First-principles data

At the HSE06 on r2SCAN geometries level, a Ga atom (bonded to 4 O; 3.28 Å from the defect) at an O vacancy holding one H (charge +1; as H on metal; the missing O was bonded to 4 In; nearest metals In at 2.1 Å, In at 2.2 Å, In at 2.3 Å, Ga at 3.3 Å and In at 3.6 Å) in amorphous In-Ga mixed oxide with a molar In-to-Ga ratio of 1:2 (remark: such values missed their lab check; a learned potential made the glass) shows a quadrupole coupling C_Q of ⁷¹Ga of 4.5 MHz.
At the ωB97M-V//ωB97X-D3(BJ) level, the gas-phase dissociative ionization e⁻ + ZnCl(dmae) → Zn(dmae)⁺ + Cl + 2 e⁻ (dmae: 2-dimethylaminoethoxo) (remark: not checked against measurements) shows a thermochemical threshold energy at 0 K of 11.30 eV.
According to r2SCAN-D4//ωB97X-D3(BJ), electron-impact ion-pair formation from gas-phase MoCl2(NH2) yielding MoCl2⁺ and NH2⁻ (remark: not checked against measurements) has a thermochemical threshold energy at 0 K of 11.57 eV.
At the r2SCAN+rVV10//rev-vdW-DF2 level, the reaction Ni(CH2CHCH2)(Cp)* → Ni(cyclo[CCHCHCHCH])(CH2CHCH2)* + H* on Al/Ni-terminated NiAl(110) precovered with 12.8 Al per nm² (0.94 nm² cell) (remark: the same calculation in rev-vdW-DF2 missed its lab check on clean surfaces' barriers) shows an activation barrier from the adsorbed reactant of 1.15 eV and an energy of the transition state relative to the gas-phase reactant of 0.37 eV.
At the LAK on r2SCAN geometries level, an In atom (bonded to 6 O; 2.92 Å from the defect) at interstitial H (charge +1; as a hydroxyl; nearest metals Zn at 2.6 Å, Zn at 2.6 Å, Zn at 2.7 Å, In at 2.9 Å and Ga at 3.1 Å) in amorphous InGaZnO4 generated with a cooling rate of 270 K/ps (remark: such values missed their lab check, which had only other elements; a learned potential made the glass) shows a quadrupole coupling C_Q of ¹¹⁵In of 308 MHz.
At the harmonic transition-state theory on RPBE//rev-vdW-DF2 level, the reaction Rh(acac)3* → Rh(acac)2* + acac* on Si-terminated MnP-type RhSi(011) (axes b < a < c) (acac: acetylacetonate) (remark: the path may rise further; only an estimate, as no saddle converged) shows a log10 of the backward rate constant in s⁻¹ (300 °C, per site at unit coverages) of -12.7 and a log10 of the reaction probability per collision from the gas (300 °C) of -17.9.
According to r2SCAN-D4//ωB97X-D3(BJ), the gas-phase dissociation TeMe2 → TeMe + CH3 (remark: not checked against measurements) has a bond dissociation energy at 0 K of 2.02 eV.
At the DFT (PBEsol) level, the band of the symmetric N-C stretch of CH3 bonded to N (mixed with the rock of CH3 bonded to N; 2 modes per cell) at the reacting site after the step Si-H* + HfCp(NMe2)3 → Si-Hf(C5H5)(NMe2)2* + HNMe2 on Si(100)-(2×1) with the dangling bond of each dimer atom saturated by H (1.2 nm² cell) (remark: not checked against measurements; the product may have lower forms; rough, from few k-points) shows an infrared intensity (per cell, summed over both in-plane directions) of 220 km/mol.